Calculated properties

[r2SCAN ΔSCF] amorphous InGaO_x (In/Ga = 3/1), O atom (neighbours In at 2.17 Å (which has 4 O), In at 2.20 Å (6 O), In at 2.21 Å (5 O), In at 2.42 Å (5 O); 2.63 Å from the defect) at an O vacancy (charge 0; the missing O was bonded to 3 In; nearest metals In at 1.8 Å, In at 2.2 Å, In at 2.3 Å, In at 2.8 Å and Ga at 3.8 Å) (remark: not checked against measurements; a learned potential made the glass): core-level O 1s binding-energy shift (relative to its element's mean in the defect-free film) = -0.03 eV
[RPBE//rev-vdW-DF2] surface reaction Zn(C2H5)F_ads → Zn(C2H5)_ads + F_ads on single-crystal Ru(0001) (remark: the top lies below the separated reactants or products): activation barrier from the adsorbed reactant = -0.07 eV, energy of the transition state relative to the gas-phase reactant = -0.55 eV